Calculated properties

Within optB86b-vdW, D022 tantalum trialuminide is found to have a density of states within about 0.4 eV of the Fermi level of 0.182 states/eV per atom. Within GGA-PBEsol, the neutral point defect v_W (next to 8 W) in Nb₃W₅ (space group Im-3m, #229) (32-atom simulation cell) is found to have a density of states within about 0.4 eV of the Fermi level of 0.674 states/eV per atom. Nb11Mo (space group Cmmm) was studied in BEEF-vdW, where its density of states within about 0.4 eV of the Fermi level equals 1.359 states/eV per atom. Within r2SCAN+rVV10, the point defect Mo_Nb in NbMnPd₂ (space group P4/mmm, #123) (1 out of 8) (remark: doubtful) is found to have a density of states within about 0.4 eV of the Fermi level of 0.450 states/eV per atom, a spin polarisation near the Fermi level of -76.40 %, a net spin moment of the cell of 13.88 μB and a largest spin moment on one atom of 3.534 μB. IrPdCoNiSi₂ (space group Pmm2, #25) was studied in r²SCAN, where its density of states within about 0.4 eV of the Fermi level equals 0.671 states/eV per atom, its shear modulus (Hill average) equals 81.88 GPa, its Young's modulus (Hill average) equals 220.3 GPa, its energy of mixing from IrPdNi2Si2 and IrPdCo2Si2 in the P4mm structure equals 14.22 meV/atom, its Poisson's ratio (Hill average) equals 0.345 and its longitudinal speed of sound in a polycrystal equals 5.715 km/s. Within rMS-RPBEl, the point defect Co_Ti (12-fold site) in Ti₅Te₄ (space group I4/m, #87) (20% Co substitution) is found to have a density of states within about 0.4 eV of the Fermi level of 0.616 states/eV per atom, a spin polarisation near the Fermi level of -8.54 %, a net spin moment of the cell of 1.612 μB and a largest spin moment on one atom of 1.611 μB. In₅SnSe₆ (space group Cm, #8) (intermediate pair) was studied in HSE, where its density of states within about 0.4 eV of the Fermi level equals 0.057 states/eV per atom. A neutral Pd vacancy (5-fold site) in La2Pd3AuAs4 (space group P-4m2) (30-atom cell) was studied in r2SCAN+D3(BJ)-ATM+SOC, where its density of states within about 0.4 eV of the Fermi level equals 0.387 states/eV per atom. Within r²SCAN, a neutral In vacancy in Hf5In3 (space group P63/mcm) (32-atom cell) is found to have a density of states within about 0.4 eV of the Fermi level of 0.852 states/eV per atom. Within HISS, the point defect Cr_Ta in L12 TaRh₃ (1 out of 8) is found to have a density of states within about 0.4 eV of the Fermi level of 0.362 states/eV per atom and a spin polarisation near the Fermi level of 5.53 %. The neutral point defect v_Mg (next to 1 In, 7 Mg and 5 Zn) in Mg₃ZnIn (space group C2/m, #12) (30-atom simulation cell) was studied in HSE, where its density of states within about 0.4 eV of the Fermi level equals 0.327 states/eV per atom. MoVSe2Te2 (space group P3m1) was studied in r2SCAN+rVV10, where its density of states within about 0.4 eV of the Fermi level equals 0.228 states/eV per atom, its spin polarisation near the Fermi level equals 14.68 % and its largest spin moment on one atom equals 1.127 μB. Within DFT-LDA, Fe substituting for Co (site 5 of 5) in RuIr2Co9 (space group P-6m2) (11.1% Fe) is found to have a density of states within about 0.4 eV of the Fermi level of 1.272 states/eV per atom, a spin polarisation near the Fermi level of -5.49 %, a net spin moment of the cell of 11.43 μB and a largest spin moment on one atom of 1.637 μB. The neutral point defect v_Hf in HfZrNb₂Sn₂ (space group I4mm, #107) (30-atom simulation cell) was studied in r2SCAN+SOC, where its density of states within about 0.4 eV of the Fermi level equals 0.669 states/eV per atom. Within AM05, a neutral Ta vacancy (site 2 of 2) in Hf3Ta4C7 (space group C2/m) (42-atom cell) is found to have a density of states within about 0.4 eV of the Fermi level of 0.214 states/eV per atom. Within r2SCAN+D3(BJ)-ATM, the neutral point defect v_Ag (site 4 of 7) in Ag₁₄GaSn (space group Amm2, #38) (32-atom simulation cell) is found to have a density of states within about 0.4 eV of the Fermi level of 0.278 states/eV per atom. Within r2SCAN+SOC, the point defect P_Te (site 1 of 2) in Y₈BTe₄Se₃ (space group R-3m, #166) (1 out of 8) is found to have a density of states within about 0.4 eV of the Fermi level of 0.324 states/eV per atom. The neutral point defect Sc_Pt (next to 2 Si) in Sc₃Pt₇Si₄ (space group P-1, #2) (28-atom simulation cell) was studied in GGA-PBEsol, where its density of states within about 0.4 eV of the Fermi level equals 0.490 states/eV per atom. B substituting for C in rock-salt NbC (space group Fm-3m) (1 in 16) was studied in GGA-PBEsol, where its density of states within about 0.4 eV of the Fermi level equals 0.363 states/eV per atom. Within GGA-PBEsol, La₄Ni₄Ge₂AsP (space group Imm2, #44) is found to have a density of states within about 0.4 eV of the Fermi level of 0.704 states/eV per atom and an energy of mixing from La2Ni2GeAs and La2Ni2GeP in the P-6m2 structure of -1.269 meV/atom. trigonal barium silicide (space group P-3m1, #164) was studied in vdW-DF3-opt2, where its density of states within about 0.4 eV of the Fermi level equals 0.330 states/eV per atom. Within v2-sregTM, a neutral O vacancy in Ba3SbO6 (space group R-3) (30-atom cell) is found to have a density of states within about 0.4 eV of the Fermi level of 0.578 states/eV per atom. Within rev-vdW-DF2, the neutral point defect Pd_Te in PdGeTe (space group P2₁3, #198) (24-atom simulation cell) is found to have a density of states within about 0.4 eV of the Fermi level of 0.406 states/eV per atom. Within GGA-PBEsol, V3B3C (space group Cmcm) is found to have a density of states within about 0.4 eV of the Fermi level of 0.406 states/eV per atom, a shear modulus (Hill average) of 228.9 GPa, a Young's modulus (Hill average) of 545.8 GPa, a Poisson's ratio (Hill average) of 0.192, a longitudinal speed of sound in a polycrystal of 10.36 km/s and a transverse speed of sound in a polycrystal of 6.396 km/s.